alpha-quartz SiO2 (P3221, #154), Zr–S defect pair (Zr_Si–S_O), net spin 1 μB at charge -1 and 0 μB at charge -2 by DD-r²SCAN (remark: it has rearranged away from the named sites; a lower electronic state was found; such values missed their lab check) -> vertical absorption energy for exciting an electron from the defect at charge -2 to the conduction band 3.97 eV, vertical emission energy for recombination of a valence band hole with the defect in charge state -2 6.61 eV
cubic diamond (C), substitutional Se impurity, net spin 1 μB at charge -1 and 0 μB at charge -2, in a metastable form at charge -1 by DD-r²SCAN (remark: such values missed their lab check) -> vertical absorption energy for exciting an electron from the defect at charge -2 to the conduction band 1.10 eV, vertical emission energy for recombination of a valence band hole with the defect in charge state -2 4.49 eV
monoclinic HfO2 (P21/c, #14), Li–Ti defect pair (Li_i–Ti_Hf), net spin 1 μB at charge 0 and 2 μB at charge -1 by HSE06 (remark: such energies were too low in their lab check) -> vertical absorption energy for exciting an electron from the defect at charge -1 to the conduction band 1.75 eV
sapphire (Al2O3), interstitial Ag atom, net spin 0 μB at charge +1 and 1 μB at charge 0 by r²SCAN (remark: the same atoms are lower as another defect; one charge is never the lowest (negative U); such energies were too low in their lab check) -> vertical absorption energy for exciting an electron from the defect at charge 0 to the conduction band 2.57 eV, vertical emission energy for recombination of a valence band hole with the defect in charge state 0 4.58 eV
monoclinic ZrO2 (P21/c), Cd on Zr's site, net spin 1 μB at charge +1 and 0 μB at charge 0 by r²SCAN (remark: the same atoms are lower as another defect; the host also self-traps holes; such energies were too low in their lab check) -> E_abs for hole photoemission to the valence band from q = +1 (vertical) 1.07 eV
ordered Hf0.5Zr0.5O2 (Pc, #7), substitutional Ti impurity at the Hf site, net spin 1 μB at charge +1 and 0 μB at charge 0 by r²SCAN (remark: the same atoms are lower as another defect; one charge would lose its carrier to a band; the host also self-traps holes; such energies were too low in their lab check) -> E_abs for hole photoemission to the valence band from q = +1 (vertical) 1.04 eV
bixbyite In2O3 (Ia-3, #206), vacancy–N defect pair (V_In–N_O), on the In site with 6 O neighbours at a mean 2.19 Å, net spin 1 μB at charge +1 and 2 μB at charge 0, in a metastable form at charge +1 by DD-r²SCAN (remark: one charge is never the lowest (negative U); such values missed their lab check) -> vertical absorption energy for exciting an electron from the defect at charge 0 to the conduction band 2.88 eV
cubic Y2O3 (Ia-3), vacancy of Y, on the Y site with 6 O neighbours at a mean 2.28 Å, net spin 0 μB at charge -1 and 1 μB at charge -2, in a metastable form at charge -1 by HSE06 (remark: one charge is never the lowest (negative U); a lower electronic state was found; one charge would lose its carrier to a band; the host also self-traps holes; such energies were too low in their lab check) -> E_abs for hole photoemission to the valence band from q = -1 (vertical) 0.78 eV
wurtzite AlN (P63mc), B on Al's site next to interstitial H, net spin 1 μB at charge 0 and 0 μB at charge -1, in a metastable form at charge -1 by HSE06 (remark: one charge is never the lowest (negative U); such energies were too low in their lab check) -> vertical absorption energy for exciting an electron from the defect at charge -1 to the conduction band 2.06 eV, vertical emission energy for recombination of a valence band hole with the defect in charge state -1 3.53 eV
gallium arsenide (GaAs), vacancy–C defect pair (V_As–C_As), net spin 0 μB at charge 0 and 1 μB at charge -1, in a metastable form at charge 0 by DD-r²SCAN (remark: one charge is never the lowest (negative U); such values missed their lab check) -> vertical absorption energy for exciting an electron from the defect at charge -1 to the conduction band 0.66 eV, vertical emission energy for recombination of a valence band hole with the defect in charge state -1 0.69 eV
monoclinic Ga2O3, H–N defect pair (H_i–N_O), on the O site with 3 Ga neighbours at a mean 1.87 Å, net spin 1 μB at charge +1 and 0 μB at charge 0, in a metastable form at charge +1 by HISS (remark: one charge is never the lowest (negative U); the host also self-traps holes; such values missed their lab check) -> E_abs for hole photoemission to the valence band from q = +1 (vertical) 2.99 eV
Si, C–N defect pair (C_i–N_Si), net spin 1 μB at charge 0 and 0 μB at charge -1 by DD-r²SCAN (remark: such values missed their lab check) -> vertical absorption energy for exciting an electron from the defect at charge -1 to the conduction band 0.34 eV, vertical emission energy for recombination of a valence band hole with the defect in charge state -1 0.81 eV, E_abs for hole photoemission to the valence band from q = 0 (vertical) 1.13 eV